Simulation summary

Crystal  Space group  Case  Functional  Result
GeSiCSn  R3m  (11-20) surface, 9.3 Å film  DFT-PBEsol  average nearest-neighbor distance ⟨dNN⟩ 2.059 angstrom; film thickness (nucleus to nucleus) 8.599 angstrom; shortest interatomic contact 1.783 angstrom
WSeS  C2/m, #12  sheet, 2 layers thick  PBE+D3(BJ)  average nearest-neighbor distance ⟨dNN⟩ 2.448 angstrom; separation of the outermost nuclei along the surface normal 9.746 angstrom; average interlayer spacing 6.282 angstrom
Hf2TiSe6  C2/m  sheet, 2 layers  PBE+D3(BJ)  average nearest-neighbor distance ⟨dNN⟩ 2.606 angstrom; separation of the outermost nuclei along the surface normal 9.283 angstrom; average interlayer spacing 6.035 angstrom
InAlO3  R3m  (11-20) surface, 6.5 Å film  DFT (r2SCAN)  average nearest-neighbor distance ⟨dNN⟩ 1.872 angstrom; film thickness (nucleus to nucleus) 6.294 angstrom; shortest interatomic contact 1.718 angstrom